LDA gives ScAgSe2 (P212121, No. 19) (remark: doubtful: it includes the strain energy of another functional's geometry) a ΔEf of -1.1 eV/atom.